Computed values

With r2SCAN+rVV10, we obtain for C16H10Br2F4N6O2 in P-1 a Br quadrupolar coupling constant CQ (absolute value) of 638 MHz and a highest nuclear quadrupole resonance frequency of bromine of 320 MHz. Calculations on AuIrHf in I4mm with r2SCAN yield a formation energy from the elements of -0.67 eV/atom. With r2SCAN, we obtain for double perovskite TmSr2SbO6 a zz component of the Sr electric-field-gradient tensor in its principal axis system of -4.49 ×10²¹ V/m², a quadrupole asymmetry parameter for strontium of 0.52, a Sr quadrupolar coupling constant CQ (absolute value) of 33.1 MHz, a highest nuclear quadrupole resonance frequency of strontium of 5.39 MHz, a zz component of the Sb electric-field-gradient tensor in its principal axis system of 0.71 ×10²¹ V/m² and a quadrupole asymmetry parameter for antimony of 0.79. Calculations on ScSbO4 in P21/c with r2SCAN yield a calculated smallest direct gap of 3.00 eV and a calculated band gap with SOC of 3.00 eV. With r2SCAN+rVV10 shifted to the HSE06 gap, we obtain for Sc2TmCs3Te6 in C2/m a static refractive index n(0) of 2.57, an ε_inf of 6.61, a 589 nm refractive index of 2.99, a static electronic birefringence of 0.151, a birefringence at a wavelength of 589 nm of 0.369 and a direct absorption onset at α = 1 μm⁻¹ of 2.36 eV. With r2SCAN+rVV10, we obtain for Pa2Br5 in P21/m a hole density-of-states effective mass of 8.4 mₑ, an effective density of states at the valence band edge at room temperature of 6.1e+20 cm^-3 and a spacing between the uppermost valence band and the next one of like spin of 0.04 eV. With GW (G0W0 from r2SCAN), we obtain for In2Se2S in C2/m a calculated band gap of 2.19 eV. As measured, V2Pb3O8 (P21/c) has a formation enthalpy of -567.7 kcal/mol (powder, 298.15 K, from the elements, solution calorimetry). With r2SCAN, we obtain for gamma-V2Pb3O8 a formation energy from the elements of -2.05 eV/atom. Calculations on RaH2 in P63/mmc with r2SCAN shifted to the HSE06 gap yield a static refractive index n(0) of 2.06, an ε_inf of 4.23, a 589 nm refractive index of 2.14, a static electronic birefringence of 0.043, a birefringence at a wavelength of 589 nm of 0.048 and a constringence of 16. Calculations on Bi2NdK3Se6 in C2/m with r2SCAN+rVV10 yield an electron effective mass along a of 0.41 mₑ, an effective electron mass in the b direction of 0.42 mₑ and an electron effective mass perpendicular to the ab plane of 6.0 mₑ. Calculations on Pd2IrCa8 in C2/m with r2SCAN yield a volume-normalised absorption cross-section of a small spherical particle in water over 400–700 nm of 37 μm²/μm³ and a volume-normalised absorption cross-section of a small spherical particle in water over 700–1350 nm of 7.1 μm²/μm³. Calculations on AgSBr3 in P-1 with r2SCAN+rVV10 yield a magnetization of 0.027 T and an electron spin polarisation at εF of 0.0 %. With r2SCAN+U, we obtain for In2CeCsBr6 in R3 an effective density of states at the valence band edge at room temperature of 7e+20 cm^-3, a spacing between the uppermost valence band and the next one of like spin of 0.01 eV and an energy spacing ΔE between the α- and β-spin valence-band tops of 0.00 eV. Calculations on Na3CrTi2Te6 in C2/m with r2SCAN+rVV10 yield a volume per atom of 26.5 Å3/atom. Calculations on K2NaIrF6 in Fm-3m with r2SCAN yield an electron density-of-states effective mass of 4.0 mₑ, an effective conduction band density of states (300 K) of 2e+20 cm^-3, an energy distance from the lowest conduction band to the next of 0.36 eV, an effective mass of a hole (m*h) of 9.5 mₑ, a hole density-of-states effective mass of 28 mₑ and an effective density of states at the valence band edge at room temperature of 3.8e+21 cm^-3. Calculations on Au4Sc in I4/m with r2SCAN (remark: metallic, and in good metals electrons carry most of the heat) yield an electronic thermal conductivity from the Wiedemann–Franz law at room temperature of 66 W/(m K), a ratio of bulk modulus to shear modulus of 3.30, a longitudinal wave speed cL of 3.60 km/s, a transverse sound velocity of 1.67 km/s, an average sound velocity of 1.88 km/s, a θD of 215 K and an amorphous limit of the lattice thermal conductivity of 0.57 W/(m K).